First-principles data

LDA on r²SCAN+rVV10 geometries run on a free-standing (001) film of 6 cation layers cut from polar orthorhombic (Pca21) ZrO2, polar axis c, 1×2 cell, with 2 × (OH⁻ added on the positive face and H⁺ added on the negative face), doped with 2 N for O and 1 O vacancy per 53 Å² cell, dopants in the outermost cation layer at the polarization's positive face (remark: the same calculation in r2SCAN+rVV10 missed its lab check; includes a lasting rearrangement of the host; the doped film is only metastable with the dopants in the middle) finished: E_seg relative to the film center (negative favors segregation) = -0.975 eV per N